DFT results

* a-La0.41Zr0.3Ta0.29O1.94: r2SCAN with HSE06's shift (remark: a learned potential made the glass) theoretical Tauc gap 5.03 eV, refractive index at 633 nm 2.119
* a-In0.62Zn0.21W0.17O1.65: r2SCAN with HSE06's shift (remark: a learned potential made the glass) theoretical Tauc gap 3.09 eV, refractive index at 633 nm 2.101
* a-Bi0.44Te0.56O1.78: r2SCAN with HSE06's shift (remark: a learned potential made the glass) theoretical Tauc gap 3.48 eV, refractive index at 633 nm 2.289
* a-Ge0.39Se0.61: r2SCAN with HSE06's shift (remark: a learned potential made the glass; this method failed a lab check: Tauc gap, between like materials) theoretical Tauc gap 1.31 eV